Calculated properties

Calculations on a complex of N substituting for O and N substituting for O in cubic Y₂O₃ (Ia3̄, No. 206) (charge +3, spin 1/2, about C1 symmetry, nucleus: Y with 5 O at 2.13 to 2.29 Å and 1 N at 2.58 Å, 2.58 Å from the atom with the most spin) with r2SCAN on HSE06 geometries (remark: the isotropic part lacks core polarization) yield an isotropic HFCC of ⁸⁹Y of -10.3 MHz and an A_dip(⁸⁹Y) (A∥ = A_iso + 2A_dip) of -1.68 MHz.